Calculated properties

HSE06 ΔSCF on r2SCAN+rVV10 geometries gives a C atom (in C4H10Al; bonded to 3 H and C; one of 2 alike) of reacted AlEt3 (split into C4H10AlF (with F from the slab, on F) and C2H5 (on Si)) on β-Si3N4(0001) surface with 6.0 F and 6.0 NH per nm² (θ = 0.67 nm⁻²) (remark: not checked against measurements; other products may be lower) a shift in carbon 1s binding energy from that of carbon bonded to 3 H and one C in the gas-phase AlEt3 monomer of -0.51 eV.
HSE06 on r2SCAN geometries predicts that an O atom (bonded to 4 In at 2.19 to 2.28 Å) in amorphous In-Ga-Zn oxide (In:Ga:Zn = 4:1:1) (defect-free, quenched sample 5) (remark: such values missed their lab check; a learned potential made the glass; the sign means little, as η is near 1) has an electric quadrupole coupling constant C_Q of the O-17 nucleus of 2.26 MHz.
DD-r2SCAN gives the complex formed by a hydrogen interstitial defect and substitutional barium on the hafnium site (H_i–Ba_Hf) in m-HfO2 (total magnetic moment 0 μB for q = +1 and 1 μB for q = 0) (remark: one charge is never the lowest (negative U)) a (+/0) donor level above the valence band of 1.79 eV and a (+/0) donor level below the conduction band of 4.79 eV.
LAK on r2SCAN geometries gives an O atom (bonded to 4 Zn; 2.81 Å from the defect) at an O vacancy with one H 3.2 Å away (charge -1; as H on metal; the missing O was bonded to 4 Zn; the metals nearest to the vacant site are Zn at 1.5 Å, Zn at 1.6 Å, Zn at 2.0 Å, Zn at 2.7 Å and Zn at 3.2 Å) in amorphous In-Zn oxide (In:Zn = 1:3) (remark: such values missed their lab check; a learned potential made the glass; it may ionize in a larger cell; metals trap two of the electrons, and in HSE06 such forms are almost never as stable as charge +1) an electric quadrupole coupling constant C_Q of the O-17 nucleus of -0.84 MHz.